First-principles data

In experiments on InGaO3 (β-Ga2O3 type, C2/m), the band gap is 3.3 eV (approximate).
Q: What does DFT-HSE06 give for hexagonal InGaO3 in P63/mmc?
A: The theoretical band gap is 3.3 eV.

Q: What does DFT-r2SCAN give for cubic K2Sn2O3?
A: The theoretical band gap is 1.5 eV.

Q: What does DFT-HSE06 give for Ruddlesden–Popper Cs2PbBr4?
A: The theoretical band gap is 2.8 eV.

In the lab, CuI (F-43m) shows a band gap of 3.06 eV (sphalerite, 298 K).
Task: estimate the DFT-HSE06 result for gamma-cuprous iodide.
Answer: theoretical band gap 2.7 eV

Q: What does r²SCAN+U give for NbV2O6 in P1, #1?
A: The theoretical band gap is 1.1 eV.

Task: estimate the DFT-HSE06 result for Be2GeSiN4 in I-4, #82.
Answer: theoretical band gap 4.7 eV

When In2Se3 (P61) is measured, the band gap is 1.81 eV (γ).
Q: What does GW (G0W0 from HSE06) give for gamma-In2Se3 in P61?
A: The theoretical band gap is 2.4 eV.

Q: What does DFT-r2SCAN give for LiPrS2 in R-3m, #166 (remark: 4f levels left out)?
A: The theoretical band gap is 2.1 eV.

Task: estimate the DFT-HSE06 result for K5Te3 in I4/m, #87.
Answer: theoretical band gap 0.9 eV

Task: estimate the DFT-HSE06 result for Sr2CuCrO3S in P4/nmm.
Answer: theoretical band gap 2.9 eV

Q: What does GW (G0W0 from r²SCAN) give for KC6O3NH4 in P2_1/c, #14?
A: The theoretical band gap is 5.3 eV.

Task: estimate the DFT-r2SCAN result for Lu2MnSe4 in Fd-3m.
Answer: theoretical band gap 1.7 eV

Task: estimate the GW (G0W0 from HSE06) result for LaIn2Br5 in Pnma, #62.
Answer: theoretical band gap 4.2 eV

Task: estimate the DFT-HSE06 result for MnSn2O6 in P4_2/mnm, #136.
Answer: theoretical band gap 2.5 eV

Task: estimate the DD-r²SCANH result for SO2 in Aea2.
Answer: theoretical band gap 6.7 eV

Q: What does DFT-HSE06 give for ZrSnTe4 in Cmc2_1, #36?
A: The theoretical band gap is 0.6 eV.

Task: estimate the GW (G0W0 from HSE06) result for Pt4SeS3 in P-4m2.
Answer: theoretical band gap 1.7 eV

Q: What does DFT-HSE06 give for Sc4Al2O9 in P21/c?
A: The theoretical band gap is 6.2 eV.

Task: estimate the DFT-HSE06 result for BaLa2Y2O7 in P4_2/mnm, #136.
Answer: theoretical band gap 5.2 eV

Q: What does DFT-r2SCAN give for CaZr2O5 in C2/c (no spin)?
A: The theoretical band gap is 4.2 eV.

Q: What does DFT-HSE06 give for BaAlF5 (barium aluminum pentafluoride) in P2_12_12_1, #19?
A: The theoretical band gap is 10.0 eV.

Task: estimate the DFT-r2SCAN result for Ca7La in Fm-3m, #225 (treated as non-magnetic).
Answer: theoretical band gap 0.0 eV

In the lab, LiInS2 (orthorhombic, Pna21) shows a band gap of 3.57 eV (direct).
Q: What does r²SCAN+rVV10 give for chalcopyrite lithium indium sulfide (treated as non-magnetic)?
A: The theoretical band gap is 2.7 eV.

Task: estimate the DFT-HSE06 result for BaZnOSe in Cmcm.
Answer: theoretical band gap 3.0 eV

Task: estimate the DFT-HSE06 result for Ba2TeF2 in I4/mmm, #139.
Answer: theoretical band gap 3.2 eV

Q: What does HSE06+D3 give for Ag2Ga2Te3Se in C2, #5?
A: The theoretical band gap is 1.4 eV.

Q: What does DFT-HSE06 give for Mg3MnTe4 in Pmn2_1, #31?
A: The theoretical band gap is 3.2 eV.

Q: What does r²SCAN+rVV10 give for MgHg2CdTe4 in I-42m, #121?
A: The theoretical band gap is 0.7 eV.

As measured, Al2O3 (phase not stated) has a band gap of 8.8 eV.
Task: estimate the DFT-HSE06 result for Al2O3 (aluminium oxide) in Cmc2_1, #36.
Answer: theoretical band gap 6.1 eV

Q: What does DFT-HSE06 give for SiSe in Pnma?
A: The theoretical band gap is 0.4 eV.

Task: estimate the DFT-HSE06 result for K2NaAs in P6_3/mmc, #194.
Answer: theoretical band gap 0.8 eV

Q: What does r²SCAN+rVV10 give for RbLiPbO3 in Cmcm, #63?
A: The theoretical band gap is 1.6 eV.